Computed values

ZnHgSTe in Pmm2, no. 25, +4.5% shear strain between [100] and [001] | PBEsol | energy relative to the unstrained cell: 4.461 meV/atom | shear stress: 1.208 GPa
Pt4PbBi2Sb in Pmm2, +3% biaxial strain in the (001) plane | SevenNet-l3i5 (machine-learned potential) | energy relative to the unstrained cell: 14.17 meV/atom | mean in-plane stress, positive in tension: 3.148 GPa
orthorhombic tridymite (SiO₂) in C222₁, no. 20, +3.38% shear strain between [001] and [010] | non-SCC DFTB (tight binding) | energy relative to the unstrained cell: 1.599 meV/atom | shear stress: 1.072 GPa
InGaSSe in P6̄m2, no. 187, -2% biaxial strain in the (0001) plane | PET-MAD-S 1.6+D3(BJ) (machine-learned potential) | energy relative to the unstrained cell: 7.031 meV/atom | mean in-plane stress, positive in tension: -2.320 GPa
Ge₃Si in P4̄m2, no. 115, +1% uniaxial strain along [001] | r2SCAN | energy relative to the unstrained cell: 0.868 meV/atom | uniaxial stress, positive in tension: 1.125 GPa
Al₂TeSe in P6̄m2, no. 187, +4.5% shear strain between [11-20] and [0001] | LDA (remark: doubtful: it includes the strain energy of another functional's geometry) | energy relative to the unstrained cell: 1.096 meV/atom
MnCoPdNi in Pmm2, no. 25, +3% biaxial strain in the (001) plane | MACE-MPA-0 (machine-learned potential) | energy relative to the unstrained cell: 22.84 meV/atom | mean in-plane stress, positive in tension: 8.999 GPa
wurtzite LiCl, -0.8% biaxial strain in the (0001) plane | MACE-MPA-0 (machine-learned potential) | energy relative to the unstrained cell: 0.361 meV/atom | mean in-plane stress, positive in tension: -0.339 GPa
In₂PAs in Pmm2, no. 25, +1.5% biaxial strain in the (001) plane | PET-OMAD-S (machine-learned potential) | energy relative to the unstrained cell: 2.764 meV/atom | mean in-plane stress, positive in tension: 1.086 GPa
In₂AlN₃ in P3m1, no. 156, -2% biaxial strain in the (10-10) plane | PBEsol | energy relative to the unstrained cell: 9.402 meV/atom | mean in-plane stress, positive in tension: -5.381 GPa
In₃PAsSb in Imm2, no. 44, +1.5% biaxial strain in the (100) plane | PET-MAD-S 1.6 (machine-learned potential) | energy relative to the unstrained cell: 4.110 meV/atom | mean in-plane stress, positive in tension: 1.470 GPa
SnGe in P6₃mc, no. 186, +2.4% biaxial strain in the (11-20) plane, other dimensions held | PBE | energy relative to the unstrained cell: 11.63 meV/atom | mean in-plane stress, positive in tension: 2.432 GPa